DFT results

## ordered Ta₀.₄Nb₀.₆N (space group P6̄m2), -1.5% biaxial strain in the (0001) plane
r2SCAN results
energy relative to the unstrained cell: 12.52 meV/atom
mean in-plane stress, positive in tension: -12.68 GPa

## AsGaInN (space group R3m), -1% biaxial strain in the (11-20) plane
PET-OMat-S (machine-learned potential) results
energy relative to the unstrained cell: 1.113 meV/atom
mean in-plane stress, positive in tension: -0.957 GPa

## ordered SnS₁.₅Se₀.₅ (space group P3m1), -3% biaxial strain in the (11-20) plane
PET-OMat-S+D3(BJ) (machine-learned potential) results
energy relative to the unstrained cell: 11.15 meV/atom
mean in-plane stress, positive in tension: -2.604 GPa

## Sn3PtSe8 (space group P-3m1), -1.6% biaxial strain in the (0001) plane
r²SCAN+rVV10 results
energy relative to the unstrained cell: 5.949 meV/atom
mean in-plane stress, positive in tension: -2.402 GPa

## CuAu-I ordered InGaAs2 (space group P-4m2), -1.5% biaxial strain in the (001) plane
PBE results
energy relative to the unstrained cell: 3.445 meV/atom
mean in-plane stress, positive in tension: -1.332 GPa

## hexagonal trisodium antimonide, +2% uniaxial strain along [1-100]
vdW-DF-cx results
energy relative to the unstrained cell: 1.119 meV/atom
uniaxial stress, positive in tension: 0.687 GPa

## NbWO4 (space group Cmmm), -0.8% biaxial strain in the (100) plane
PET-MAD-S 1.6 (machine-learned potential) results
energy relative to the unstrained cell: 2.645 meV/atom
mean in-plane stress, positive in tension: -4.888 GPa

## Al₂TaTi (space group P3m1), +1.2% biaxial strain in the (0001) plane
PBE results
energy relative to the unstrained cell: 3.468 meV/atom
mean in-plane stress, positive in tension: 2.917 GPa

## ZrSnS2Se2, sheet, +1% uniaxial strain along a shortest lattice vector
PET-OMat-S (machine-learned potential) results
energy relative to the unstrained cell: 0.713 meV/atom
uniaxial stress, positive in tension: 0.553 N/m

## ordered Ba₀.₅Sr₀.₅Ti₀.₅Zr₀.₅O₃ (space group F4̄3m), -2.4% biaxial strain in the (001) plane
PBEsol results
energy relative to the unstrained cell: 19.38 meV/atom
mean in-plane stress, positive in tension: -10.16 GPa

## AlAs₆Ga₅ (space group P3m1), -0.8% uniaxial strain along [1-100]
GFN1-xTB (tight binding) results
energy relative to the unstrained cell: 0.275 meV/atom
uniaxial stress, positive in tension: -0.480 GPa

## O₆Si₂Ti (space group C2), -1.6% biaxial strain in the (001) plane
rigid-ion Morse (force field) results
energy relative to the unstrained cell: 1.568 meV/atom
mean in-plane stress, positive in tension: -1.140 GPa

## A15 V3As (space group Pm-3n), +1.5% biaxial strain in the (110) plane, other dimensions held
PBEsol results
energy relative to the unstrained cell: 8.113 meV/atom
mean in-plane stress, positive in tension: 6.883 GPa

## Nb₃Sb (space group Pm3̄n), -1% uniaxial strain along [110]
PET-MAD-S 1.6 (machine-learned potential) results
energy relative to the unstrained cell: 1.169 meV/atom
uniaxial stress, positive in tension: -2.045 GPa

## MoTa₃ (space group P4/mmm), -0.75% biaxial strain in the (001) plane
EAM (force field) results
energy relative to the unstrained cell: 1.474 meV/atom
mean in-plane stress, positive in tension: -1.819 GPa

## Ag₈AlCu₇ (space group P3m1), +0.75% uniaxial strain along [11-20]
PBE results
energy relative to the unstrained cell: 0.123 meV/atom
uniaxial stress, positive in tension: 0.524 GPa

## tausonite (strontium titanium trioxide), +2.4% uniaxial strain along [111]
SevenNet-l3i5+D3(BJ) (machine-learned potential) results
energy relative to the unstrained cell: 5.320 meV/atom
uniaxial stress, positive in tension: 5.887 GPa

## δ′-dititanium nitride (space group I4₁/amd), +2% biaxial strain in the (001) plane, other dimensions held
GFN1-xTB (tight binding) results
energy relative to the unstrained cell: 13.65 meV/atom
mean in-plane stress, positive in tension: 7.880 GPa

## CoFe₂ (space group Fmmm), +1.5% biaxial strain in the (010) plane, other dimensions held
PET-OMat-S (machine-learned potential) results
energy relative to the unstrained cell: 6.226 meV/atom
mean in-plane stress, positive in tension: 5.690 GPa

## Ta3NbV2N6 (space group P321), -0.8% biaxial strain in the (0001) plane
PBEsol results
energy relative to the unstrained cell: 3.090 meV/atom
mean in-plane stress, positive in tension: -5.609 GPa

## Al₃B₈Mg (space group Pmmm), +2.4% biaxial strain in the (001) plane
PET-MAD-S 1.6 (machine-learned potential) results
energy relative to the unstrained cell: 12.61 meV/atom
mean in-plane stress, positive in tension: 9.507 GPa

## Pt₃SSe₄Te, two-dimensional crystal, +0.8% uniaxial strain along a shortest lattice vector
GFN1-xTB (tight binding) results
energy relative to the unstrained cell: 0.336 meV/atom
uniaxial stress, positive in tension: 0.339 N/m

## CdMg₃O₆Zn₂ (space group P3m1), +0.5% uniaxial strain along [11-20]
SevenNet-l3i5 (machine-learned potential) results
energy relative to the unstrained cell: 0.101 meV/atom
uniaxial stress, positive in tension: 0.504 GPa

## Cd₃Se₂Te (space group Cmc2₁), -2% biaxial strain in the (010) plane
SevenNet-l3i5+D3(BJ) (machine-learned potential) results
energy relative to the unstrained cell: 5.294 meV/atom
mean in-plane stress, positive in tension: -1.393 GPa